DFT results

We ran rev-vdW-DF2 on the Mo(CO)3/Mo(321) adsorption system and found that its shortest bond from adsorbate Mo to surface Mo is 2.58 Å, its shortest C-Mo distance (adsorbate C, surface Mo) is 2.17 Å, its shortest O-Mo distance (adsorbate O, surface Mo) is 2.11 Å, its longest intra-adsorbate Mo-C bond length is 2.20 Å and its longest intra-adsorbate C-O bond length is 1.41 Å.